Calculated properties

According to r2SCAN, interstitial helium in NaHf$_2$N$_3$ (P$\bar{3}$m1) has a binding energy for single-He insertion of -1.26 eV, an effective volume of one added helium atom of 5.8 Å^3 and a change in the cell's net magnetic moment due to a single helium interstitial of 0.00 μB.
According to r2SCAN, interstitial helium in KGa$_2$Mo$_6$N$_9$ (P$\bar{6}$) has a binding energy for single-He insertion of -0.12 eV, an effective volume of one added helium atom of 0.8 Å^3 and a change in the cell's net magnetic moment due to a single helium interstitial of 0.00 μB.